First-principles data

LAK predicts that β-TiCu3 (relaxed using the r2SCAN functional, a the shortest axis and b the longest) has a mean Fermi velocity of 3.51 ×10⁵ m/s.
harmonic transition-state theory on rev-vdW-DF2 gives the splitting of the cyclic adsorbate CH(O)CHCHCHCHCH into adsorbed C6H6 and one oxygen adatom on the (111) face of molybdenum (remark: this method missed its lab check on barriers) a log10 of the forward rate constant in s⁻¹ (200 °C) of 10.4, a log10 of the forward rate constant in s⁻¹ (300 °C) of 10.9, a log10 of the forward rate constant in s⁻¹ (400 °C) of 11.2 and a log10 of the backward rate constant in s⁻¹ (300 °C, per site at unit coverages) of -0.5.
PBEsol gives wurtzite AlN in which Hf replaces 4.17% of the cations and C replaces 4.17% of the anions (fully relaxed Al46Hf2C2N46 supercell, one special quasi-random structure) a longitudinal sound speed along c at open circuit of 9.95 km/s.
rev-vdW-DF2//r2SCAN+rVV10 predicts that the ligand transfer F* + Hhfac → hfac* + HF, which hands hfac to a top Hf atom (originally bonded to 6 F) on HfF4(100) (1.52 nm² cell) (remark: r2SCAN+rVV10 missed its lab check on barriers) has an activation barrier (from the adsorbed state) of 0.57 eV, a transition-state energy (relative to the separated reactants) of -0.54 eV, a reverse barrier (from the adsorbed products) of 0.30 eV and an overall barrier (largest rise from any state to a later one, desorption included) of 0.67 eV.